Computed values

crystal  space group  case  functional  remark  result
full-Heusler Fe2TaAl  Fm-3m  (111) surface, no spin  r2SCAN  may be polar  γ_surf 3.8 J/m2
aluminum antimonate  P4̄2₁m  -  r2SCAN+rVV10  -  cell volume per atom 10 Å³/atom
YTaC₂  Pnma  (201)-oriented surface  r2SCAN  -  γ_surf 2.1 J/m2
Er₂Pt₉Ga₃  Cmcm  -  r2SCAN  -  formation energy -1.0 eV/atom
Y₂Sc₂HfN₅  R3̄m  -  PBEsol  -  cell volume per atom 12 Å³/atom
Ta₃NbC  C2/m  (001)-oriented surface  r2SCAN  -  molecular H₂O adsorption energy (DFT, r2SCAN) -0.87 eV
Mg13TeS12  C2/m  -  r2SCAN  -  density 2.89 g/cm3; formation energy with respect to competing phases 31 meV/atom; cohesive energy Ec 3.90 eV/atom
Sr₂AgAsTe  P6₃/mmc  -  r2SCAN+rVV10  -  B0 48 GPa
Cs7LiGe8  Pa-3  -  r2SCAN  -  formation energy -0.3 eV/atom
ordered In₀.₅Ga₀.₅Te  P3̄m1  -  r2SCAN+rVV10  -  calculated band gap Eg 0.5 eV
Lu₆Mg₅Ge₅O₂₄  I4̄2d  (001)-oriented surface  r2SCAN  may be polar  γ_surf 1.5 J/m2
PbHg32Be7Se40  P-4  no spin  r2SCAN+rVV10  -  formation energy -0.3 eV/atom
Nb₂Ni₅Cu  Pmm2  -  r2SCAN  -  net magnetic moment μ 0.0 Bohr magnetons per atom
Li₁₆BaLa₇Al₇SiO₃₂  I4̄  -  HSE06  -  calculated band gap Eg 6.4 eV
Ni₃Pt₁₃  Amm2  -  r2SCAN  -  max. atomic moment 1.16 μB; saturation magnetization 0.34 T; Fermi-level spin polarization magnitude 41 %; energy of the lowest non-ferromagnetic order relative to the ferromagnetic state 7 meV per magnetic atom
SnSbF₇  P1̄  -  r2SCAN  -  density 4.74 g/cm3; formation energy with respect to competing phases 66 meV/atom; cohesive energy Ec 3.82 eV/atom